formula	symmetry	case	theory	remark	surface energy per unit area [J/m2]
GeSiF6	C2/c	(10-1) surface	r2SCAN+rVV10	-	0.36
rhombohedral TlLaS2(0001) surface	No. 166	-	r2SCAN+rVV10	-	0.30
monoclinic K4ZnSeS2(010) surface	No. 14	-	DFT (r2SCAN)	perhaps lowered by a distortion	0.21
Er2Hg3Ga	P3m1	(0001) surface	DFT (r2SCAN)	-	1.09
PbTiO3	Cmcm	(010) surface	DFT (r2SCAN)	-	0.95
WC-type VN(10-11) surface	-	-	DFT (r2SCAN)	-	3.28
wurtzite AlP(21-30) surface	-	-	DFT (r2SCAN)	-	0.95
rhombohedral Pd2Pb5Te2(10-17) surface	No. 166	-	r2SCAN+rVV10	-	0.49
rhombohedral LuInO3(01-12) surface	No. 148	-	DFT (r2SCAN)	-	1.30
triclinic Ag(C3H4N2)2(BF4)	No. 2	(100)-oriented surface	r2SCAN+D4	-	0.14
hexagonal MoZn2(10-10) surface	No. 194	-	DFT (r2SCAN)	-	2.03
c-Zr3N4(100) surface	No. 220	-	DFT (r2SCAN)	may be polar	2.00